Simulation summary

| Compound | Symmetry | System | Method | Surface energy γ [J/m^2] |
|---|---|---|---|---|
| (100)-oriented orthorhombic Na₂Mg₂NiH₆ surface | Pnma | terminated by 2 H over Na | r2SCAN | 0.43 |
| Bi4MgO8 | P-1 | (10-1) surface, ending in Bi over O | r2SCAN | 0.31 |
| (100)-oriented B2 AuZn surface | Pm3̄m | terminated by half a layer of Zn over Au | r2SCAN | 1.14 |
| (201̄)-oriented monoclinic La₃Ga₄Al₂ surface | C2/m | terminated by Ga over La | r2SCAN | 1.29 |